Computed values

Compound; Space group; Case; Method; Remark; Result
RhPd5; P4/mmm, No. 123; (1 1 0)-oriented surface, 7.7 Å thin film; vdW-DF-cx; -; work function 5.30 eV
YScPd; Pnma, No. 62; (0 0 1)-oriented surface, 4.2 Å thin film; PBEsol; -; density of states within about 0.2 eV of the Fermi level 0.804 states/eV per atom
Rh2ZnGe; P4/mmm, No. 123; (1 1 0)-oriented surface, 6.4 Å thin film; HSE06; -; density of states within about 0.2 eV of the Fermi level 0.346 states/eV per atom
V6FeIr; Pm-3, No. 200; Mn_Fe center, 1 in every 4 substituted; r²SCAN; -; density of states within about 0.4 eV of the Fermi level 0.732 states/eV per atom
HfPt6Cu; P4/mmm; neutral H interstitial, 32-atom cell; r²SCAN; -; density of states within about 0.4 eV of the Fermi level 0.693 states/eV per atom
Sr2PtH6; Cmce, No. 64; (1 1 0)-oriented surface, 5.1 Å thin film; vdW-DF2; doubtful: it includes the strain energy of another functional's geometry; surface energy 0.60 J/m²
MgZn3SeTe3; Cm, No. 8; -; HSE06; -; "calculated widest gap near the Fermi level 1.998 eV; calculated gap between filled and empty levels 1.998 eV"
Na2ThF6; P-31m, No. 162; neutral Na_i center, 27-atom supercell, elemental reference states; PBEsol; -; formation energy 1.46 eV
YScO3; Pmn21; -; r²SCAN; -; volume 11.7 Å³ per atom
Ag3Br2Cl2; P-1, No. 2; (1 0 0)-oriented surface, 7.8 Å thin film; HSE06; -; electron affinity 6.62 eV
D024 ZrPt3; P6_3/mmc, No. 194; Hf_Zr center (site 2 of 2), 1 in every 8 substituted; r²SCAN; -; "lattice constant a 5.686 Å; lattice constant c 9.291 Å; mean distance from the doped site to its 12 nearest neighbours 2.840 Å; change in volume per atom -0.146 %"
Sc5S2; C2/c, No. 15; (1 1 0)-oriented surface, 11.0 Å thin film; HSE06; -; density of states within about 0.2 eV of the Fermi level 0.640 states/eV per atom
MnBiO4; I4_1/amd, No. 141; (1 1 0)-oriented surface, 5.1 Å thin film; PBEsol; -; calculated band gap 0.00 eV
HfTiSi; P4/nmm; (101) surface, 9.9 Å film; HSEsol+SOC; doubtful: it includes the strain energy of another functional's geometry; surface energy 2.88 J/m²
Rh3In4; R-3m, No. 166; neutral In_i center, in the rhodium-rich limit, using a cell of 28 atoms; BEEF-vdW; doubtful: it includes the strain energy of another functional's geometry; formation energy 2.25 eV
Co2B; I4/mcm, No. 140; (1 0 0)-oriented surface, 4.9 Å thin film; PBEsol+DMFT; -; "largest lasting moment of a d shell in the paramagnet 1.037 μB; largest instantaneous moment of a d shell 1.626 μB; mass enhancement of the quasiparticles 2.544"